homogeneous gas reaction AlH(CH3)2 + OH → Al(CH3)2 + H2O (abstraction route) | transition-state theory with Eckart tunneling on ωB97M-V//ωB97X-D3(BJ) (remark: in ωB97M-V at 300 °C it's limited by collisions, so only an upper bound; overstated, as the saddle lies below the reactants) | high-pressure-limit log₁₀(reaction efficiency per collision) at 100 °C: 0.0 | high-pressure-limit log₁₀(reaction efficiency per collision) at 200 °C: 0.0 | high-pressure-limit log₁₀(reaction efficiency per collision) at 300 °C: 0.0 | high-pressure-limit log₁₀(reaction efficiency per collision) at 400 °C: 0.0